We ran PBE on GaAl5PSb4As (space group Pm) (+1.5% biaxial strain in the (100) plane) and found that its lattice constant a is 7.307 Å, its lattice constant b is 4.323 Å, its lattice constant c is 10.58 Å, its density is 3.963 g/cm³, its mean distance to the nearest neighbour is 2.565 Å and its shortest distance from Al to its first shell of neighbours is 2.449 Å. When ordered In0.5Ga0.5AlO3 (space group R3, rhombohedral) (+2% uniaxial deformation along [0001], cell otherwise fixed) is calculated with r2SCAN, the calculated smallest direct gap is 4.023 eV. We ran WC on ordered KBr0.5I0.5 (space group P4/mmm, tetragonal) (under +4.5% shear between [100] and [001]) and found that its calculated smallest direct gap is 3.270 eV. When InCuO (space group P4322) (at 3 GPa) is calculated with MACE-MPA-0 (machine-learned potential), the volume is 16.7 Å³/atom. When La3YMn2O8 (space group P4mm) is calculated with PBE+U, the volume is 14.7 Å³/atom. When FeO6RuSb2 (space group C2/m, monoclinic) is calculated with PBE, the magnetic moment is 0.50 μB/atom. We ran HSE06 on a two-dimensional (2D) nanosheet of SeTeZr (in the unit cell of MoSeTe) (remark: doubtful: this k-mesh is coarse for a metal) and found that its work function is 4.63 eV. We ran rev-vdW-DF2 on FeSe (space group Cmme) (+3% uniaxial strain along [010]) and found that its calculated band gap is 0.00 eV.